Computed values

According to DFT-HSE06, Fr4Zn2Cd2Sb3As [Imm2] has an alloy formation enthalpy from the P-6m2 parent compounds Fr<sub>2</sub>ZnCdAs<sub>2</sub> and Fr<sub>2</sub>ZnCdSb<sub>2</sub> of 24.37 meV per atom.